Simulation summary

harmonic transition-state theory on RPBE//rev-vdW-DF2 gives RhCl(PF3)2* dissociation to Rh(PF3)2* + Cl* on Zn/Rh(111) with 15.9 Zn atoms/nm² (1.57 nm² cell) (remark: it may split as it lands; may be too fast, as any rise to the separated fragments isn't counted) a log10 of the forward rate coefficient in s⁻¹ at 200 °C of 12.0, a log10 of the forward rate coefficient in s⁻¹ at 300 °C of 12.1 and a log10 of the forward rate coefficient in s⁻¹ at 400 °C of 12.2.
harmonic transition-state theory on r2SCAN+rVV10//rev-vdW-DF2 predicts that the reaction MoH2Cp2* + H* → MoH2(Cp)* + CpH* on Mo(111) (remark: the same calculation in rev-vdW-DF2 missed its lab check on barriers; an adsorbate's ring lies on the surface, and has nearly left its metal; the saddle is only one stage's, and another may be higher; the barrier may be far too high, as the path may not begin at the reactant's lowest pose; DFT didn't follow the whole path) has a log10 of the forward rate constant in s⁻¹ at 200 °C, per site at unit coverages of -7.8, a log10 of the forward rate constant in s⁻¹ at 300 °C, per site at unit coverages of -4.1 and a log10 of the forward rate constant in s⁻¹ at 400 °C, per site at unit coverages of -1.5.